When Yb3YMg3Al [No. 166] is calculated with r²SCAN, the computed electronic band gap is 0.00 eV.
When U2Co2In [No. 127] is calculated with r²SCAN, the computed electronic band gap is 0.00 eV.
When Y2BrCl5 [P21/m] is calculated with HSE06, the computed electronic band gap is 4.72 eV.
We ran HSE06 on Cs2MnSe2 [No. 72] and found that its computed electronic band gap is 3.20 eV.
We ran r²SCAN on Gd2Co7-type La2Co7 and found that its computed electronic band gap is 0.00 eV.
When TiBH [No. 166] is calculated with r²SCAN, the computed electronic band gap is 0.00 eV.
When K2AgAsSe4 [I-42m] is calculated with r²SCAN+rVV10, the computed electronic band gap is 0.78 eV.
When O3-NaVS2 [No. 166] is calculated with HSE06, the computed electronic band gap is 1.77 eV.
We ran r²SCAN+U on TlVF3 [P63/mmc] and found that its computed electronic band gap is 1.79 eV.
We ran HSE06 on BaPtC2 [No. 123] and found that its computed electronic band gap is 0.40 eV.
When KBiTe2 [No. 140] is calculated with r²SCAN+rVV10, the computed electronic band gap is 0.42 eV.
We ran PBE on β-Ag2Te and found that its computed electronic band gap is 0.00 eV. In the lab, it shows a band gap of 0.06 eV.
We ran r²SCAN+rVV10 on Ca3CTe [No. 221] and found that its computed electronic band gap is 0.00 eV.
When Na2GaAlTe4 [No. 121] is calculated with HSE06, the computed electronic band gap is 1.36 eV.
When TlSnF3 [No. 7] is calculated with HSE06, the computed electronic band gap is 3.80 eV.
We ran r²SCAN on LiScPtSn [No. 216] and found that its computed electronic band gap is 0.93 eV.